## molybdenum disilicide (I4/mmm, #139), interstitial cadmium diffusion
r²SCAN results
remark: not checked against measurements; may not be converged with the cell's size; a lower, disordered structure isn't counted
highest saddle-point energy along the Cd diffusion path relative to bulk Cd: 8.50 eV

## tantalum (P4$_{2}$/mnm, #136), interstitial palladium diffusion
r²SCAN results
remark: not checked against measurements
highest saddle-point energy along the Pd diffusion path relative to bulk Pd: 3.74 eV

## zirconium diboride (P6/mmm, #191), interstitial iron diffusion
r²SCAN results
remark: not checked against measurements; may not be converged with the cell's size
highest saddle-point energy along the Fe diffusion path relative to bulk Fe: 8.85 eV

## tantalum nitride (P$\bar{6}$2m, #189), interstitial platinum diffusion
PBEsol on r²SCAN geometries results
remark: not checked against measurements; may not be converged with the cell's size
highest saddle-point energy along the Pt diffusion path relative to bulk Pt: 10.72 eV

## titanium diboride (P6/mmm, #191), interstitial chromium diffusion
RPBE on r²SCAN geometries results
remark: not checked against measurements; may not be converged with the cell's size
highest saddle-point energy along the Cr diffusion path relative to bulk Cr: 9.74 eV